Simulation summary

YHf (space group P-6m2) | DFT (r2SCAN) | plasma frequency 3.43 eV | rms Fermi velocity 2.96 ×10⁵ m/s | resistivity times mean free path 13.5 ×10⁻¹⁶ Ω m² | lowest plasma frequency 3.38 eV | highest plasma frequency 3.46 eV | resistivity times mean free path along best axis 12.5 ×10⁻¹⁶ Ω m²
Ba2Pt2Sn (space group C2/c, #15) | DFT (r2SCAN) | plasma frequency 2.46 eV | rms Fermi velocity 3.14 ×10⁵ m/s | resistivity times mean free path 28.0 ×10⁻¹⁶ Ω m² | lowest plasma frequency 2.08 eV | highest plasma frequency 2.84 eV | resistivity times mean free path along best axis 22.9 ×10⁻¹⁶ Ω m²
Cu2Au4Al3 (space group C2/c, #15) | DFT (r2SCAN) | plasma frequency 5.82 eV | rms Fermi velocity 8.85 ×10⁵ m/s | resistivity times mean free path 13.4 ×10⁻¹⁶ Ω m² | lowest plasma frequency 5.18 eV | highest plasma frequency 6.67 eV | resistivity times mean free path along best axis 10.4 ×10⁻¹⁶ Ω m²
Cu2GaSeS2 (space group Cc, #9) | DFT (r2SCAN) | plasma frequency 2.62 eV | rms Fermi velocity 3.27 ×10⁵ m/s | resistivity times mean free path 25.1 ×10⁻¹⁶ Ω m² | lowest plasma frequency 2.23 eV | highest plasma frequency 3.09 eV | resistivity times mean free path along best axis 18.1 ×10⁻¹⁶ Ω m²
AcPdGa (space group P-6m2, #187) | DFT (r2SCAN) | plasma frequency 4.87 eV | rms Fermi velocity 5.78 ×10⁵ m/s | resistivity times mean free path 12.9 ×10⁻¹⁶ Ω m² | lowest plasma frequency 4.51 eV | highest plasma frequency 5.04 eV | resistivity times mean free path along best axis 11.8 ×10⁻¹⁶ Ω m²
BaCu2BiSb (space group P4/nmm) | r²SCAN+rVV10 | plasma frequency 4.49 eV | rms Fermi velocity 7.86 ×10⁵ m/s | resistivity times mean free path 20.9 ×10⁻¹⁶ Ω m² | lowest plasma frequency 2.23 eV | highest plasma frequency 5.27 eV | resistivity times mean free path along best axis 15.8 ×10⁻¹⁶ Ω m²
Pd8Al2Ge (space group C2/m, #12) | DFT (r2SCAN) | plasma frequency 4.59 eV | rms Fermi velocity 5.47 ×10⁵ m/s | resistivity times mean free path 13.5 ×10⁻¹⁶ Ω m² | lowest plasma frequency 4.32 eV | highest plasma frequency 4.86 eV | resistivity times mean free path along best axis 12.4 ×10⁻¹⁶ Ω m²
ScMn6Ga6 (space group Imm2, #44) | DFT (r2SCAN) | plasma frequency 1.75 eV | rms Fermi velocity 2.02 ×10⁵ m/s | resistivity times mean free path 35.5 ×10⁻¹⁶ Ω m² | lowest plasma frequency 1.43 eV | highest plasma frequency 2.23 eV | resistivity times mean free path along best axis 23.2 ×10⁻¹⁶ Ω m²
Sr4InGe3 (space group Pmm2, #25) | DFT (r2SCAN) | plasma frequency 2.27 eV | rms Fermi velocity 5.23 ×10⁵ m/s | resistivity times mean free path 51.9 ×10⁻¹⁶ Ω m² | lowest plasma frequency 0.56 eV | highest plasma frequency 3.05 eV | resistivity times mean free path along best axis 27.2 ×10⁻¹⁶ Ω m²
Mn4Ni2GeSi (space group P-4m2) | DFT (r2SCAN) | plasma frequency 2.89 eV | rms Fermi velocity 3.02 ×10⁵ m/s | resistivity times mean free path 20.0 ×10⁻¹⁶ Ω m² | lowest plasma frequency 2.73 eV | highest plasma frequency 2.97 eV | resistivity times mean free path along best axis 18.9 ×10⁻¹⁶ Ω m²
SrAgGe2 (space group P21/m, #11) | DFT (r2SCAN) | plasma frequency 3.33 eV | rms Fermi velocity 6.43 ×10⁵ m/s | resistivity times mean free path 29.8 ×10⁻¹⁶ Ω m² | lowest plasma frequency 2.00 eV | highest plasma frequency 4.58 eV | resistivity times mean free path along best axis 16.5 ×10⁻¹⁶ Ω m²
Ba4Pd4Si3 (space group C2/c, #15) | DFT (r2SCAN) | plasma frequency 2.03 eV | rms Fermi velocity 3.34 ×10⁵ m/s | resistivity times mean free path 42.3 ×10⁻¹⁶ Ω m² | lowest plasma frequency 1.59 eV | highest plasma frequency 2.46 eV | resistivity times mean free path along best axis 31.0 ×10⁻¹⁶ Ω m²